DFT results

Q: What does r²SCAN give for Mn_Ti in Ti2TaNbCo12 [P4/mmm] (substituted fraction x = 1/4) (remark: doubtful: the cells may be in different spin or electronic states, so their differences needn't come from the stated change)?
A: The substitutional energy is 2.2 eV.